DFT results

Crystal	System	Theory	Remark	Result
amorphous InGaZnO4 with a low mass density of 5.24 g cm⁻³	O atom (neighbours Ga at 1.83 Å (which has 4 O), Zn at 1.99 Å (4 O), In at 2.04 Å (5 O)), quenched sample #7, defects: none, rearranged to lower energy, broadening: 1 eV, energy calibration: measured ZnO peak	LAK with a full core hole on r2SCAN geometries	such values missed their lab check; a learned potential made the glass	oxygen K-edge photoabsorption onset (defined by σ reaching 0.25 Mb) 531.62 eV; O K-edge XAS centroid (528–548 eV) 538.46 eV; X-ray absorption peak energy Ep (O K edge, 1st of 3 peaks) 534.2 eV; O K-edge photoabsorption peak location (no. 2 of 3) 537.7 eV; O K-edge absorption peak energy (3rd of 3 peaks) 540.9 eV
amorphous In-Ga-O with In:Ga = 1:5	O atom (neighbours Ga at 1.84 Å (which has 4 O), Ga at 1.89 Å (4 O), Ga at 1.95 Å (5 O); 2.71 Å from the defect) at an O vacancy (charge 0; the missing O was bonded to 3 Ga; nearest metals Ga at 1.5 Å, Ga at 1.8 Å, Ga at 2.4 Å, Ga at 2.9 Å and In at 3.6 Å), spectral broadening 1 eV, measured ZnO peak used as the energy calibration standard	r2SCAN with half a core hole	such values missed their lab check; a learned potential made the glass	oxygen K-edge photoabsorption onset (defined by σ reaching 0.25 Mb) 533.02 eV; O K-edge XAS centroid (528–548 eV) 539.12 eV; E_peak of the O K-edge absorption (single peak) 535.4 eV
amorphous Ga-Zn-O with Ga:Zn = 2:1	O atom (neighbours Ga at 1.82 Å (which has 4 O), Ga at 1.84 Å (4 O), Zn at 2.05 Å (4 O)), defect-free, melt-quenched sample 4, broadened by 1 eV, energy scale aligned to the experimental peak of ZnO	r2SCAN with a full core hole	such values missed their lab check; a learned potential made the glass	oxygen K-edge photoabsorption onset (defined by σ reaching 0.25 Mb) 532.65 eV; O K-edge XAS centroid (528–548 eV) 538.67 eV; X-ray absorption peak energy Ep (O K edge, 1st of 3 peaks) 534.9 eV; O K-edge photoabsorption peak location (no. 2 of 3) 537.9 eV; O K-edge absorption peak energy (3rd of 3 peaks) 544.6 eV